First-principles data

tetragonal Ga2CuMgLa [I-4m2]
functional: DFT (r2SCAN)
average QTAIM charge of La: 1.45 e
average QTAIM charge of Mg: 1.48 e
average QTAIM charge of Cu: -0.60 e
average QTAIM charge of Ga: -1.17 e

triclinic C18H18Cl2F4N2Pd [P-1]
functional: r2SCAN+rVV10
elastic tensor component C24: -0.3 GPa
elastic tensor component C25: -1.3 GPa
elastic tensor component C26: -1.2 GPa
elastic tensor component C34: 6.6 GPa
elastic tensor component C35: -6.3 GPa
elastic tensor component C36: 0.4 GPa

orthorhombic MnCr6V5 [Cmmm]
functional: DFT (r2SCAN)
density of states at the Fermi energy: 0.69 per eV per atom

monoclinic GaOF [P2_1/c]
functional: DFT (r2SCAN)
occupation n_2p per F atom: 5.5
DOS-weighted average of E − E_VBM over occupied F 2p states: -3.32 eV

monoclinic Zn4La5 [C2/m]
functional: DFT (r2SCAN)
density: 6.11 g/cm³

trigonal CdCuNaF6 [P-31c]
functional: DFT (r2SCAN)
electron effective mass in the ab plane: 31 m_e
me*[001]: 49 m_e

monoclinic VCrTe4 [C2/m]
functional: r2SCAN+rVV10
density of states at the Fermi energy: 0.42 per eV per atom

hexagonal Hf3C2S [P6_3/mmc]
functional: DFT (r2SCAN)
dNN(Hf–C): 2.24 Å
dNN(Hf–S): 2.67 Å

HfNb3Sn2C2 [P3m1]
functional: DFT (r2SCAN)
ratio of absorption cross-section to particle volume for a small sphere suspended in water at wavelengths of 400 to 700 nm: 15 μm²/μm³
ratio of absorption cross-section to particle volume for a small sphere suspended in water at wavelengths of 700 to 1350 nm: 5.7 μm²/μm³

tetragonal Y4Sr2Sb3N2 [I4/mmm]
functional: r2SCAN+rVV10
mean imaginary part of the interband dielectric function from 800 to 2500 nm: 5.2

monoclinic C12H11N3O5 [P2_1]
functional: r2SCAN+rVV10
pressure derivative of the band gap: -107 meV/GPa
calculated ∂Eg/∂(ln V): 1.49 eV
calculated hydrostatic deformation potential of the lowest direct gap (dE/d ln V): 1.40 eV
bulk modulus of elasticity: 14.0 GPa

cubic PtAsTe [P2_13]
functional: hybrid DFT (HSE06)
calculated band-gap energy: 0.00 eV

tetragonal Sn4GaPd3La2 [P-4m2]
functional: DFT (r2SCAN)
occupation n_5p per Sn atom: 2.7
occupied Sn 5p band centre relative to EF: -3.09 eV

monoclinic Ba6TeSe3S2 [C2/m]
functional: r2SCAN+rVV10
electron density-of-states effective mass: 0.93 m_e
electron effective density of states (Nc) at room temperature: 2.3e+19 cm⁻³
energy distance from the lowest conduction band to the next: 0.50 eV
mh*: 0.74 m_e
mh* (DOS): 1.0 m_e
Nv at room temperature: 2.6e+19 cm⁻³

orthorhombic ZrAu2Cs2Te4 [C222]
functional: hybrid DFT (HSE06)
calculated band-gap energy: 1.84 eV

tetragonal RaPtCm2O5 [P4/mbm]
functional: hybrid DFT (HSE06)
calculated band-gap energy: 4.01 eV

trigonal OsRb2F6 [P-3m1]
functional: r2SCAN shifted to the HSE06 gap
refractive index n (λ → ∞): 1.56
electronic contribution to the dielectric constant: 2.42
n at 589 nm: 1.57
birefringence in the long-wavelength limit: 0.031
birefringence (λ = 589 nm): 0.033
photon energy at which the direct absorption coefficient reaches 1 μm⁻¹: 3.76 eV

orthorhombic Zn3IrSr2 [Fmmm], 193Ir Mössbauer spectrum
functional: DFT (r2SCAN)
Ir Mössbauer isomer shift with respect to iridium metal: 1.14 mm/s

monoclinic Sr2AsH [P2_1/c]
functional: r2SCAN+rVV10
electron density-of-states effective mass: 1.8 m_e
electron effective density of states (Nc) at room temperature: 6.2e+19 cm⁻³
energy distance from the lowest conduction band to the next: 0.00 eV
mh*: 0.80 m_e
mh* (DOS): 1.1 m_e
Nv at room temperature: 2.9e+19 cm⁻³

cubic Mn23B6 [Fm-3m]
functional: DFT (r2SCAN)
net spin moment: 0.23 μ_B/atom

MgRu5Al6 [Immm]
functional: DFT (r2SCAN)
density of states at the Fermi energy: 0.22 per eV per atom

orthorhombic BeGeCl4 [Cmcm]
functional: r2SCAN+rVV10
hole eff. mass (a direction): 0.41 m_e
c-axis hole effective mass: 7.0 m_e
hole effective mass along [010]: 7.6 m_e

C8H12ClN3O [P-1]
functional: r2SCAN+rVV10
average QTAIM charge of C: 0.38 e
average QTAIM charge of H: 0.24 e
average QTAIM charge of O: -1.17 e
average QTAIM charge of N: -1.32 e
average QTAIM charge of Cl: -0.77 e

cubic AuAgMg2 [Fm-3m]
functional: DFT (r2SCAN)
reflectance dip wavelength: 650 nm
reflectivity at the dip: 70 %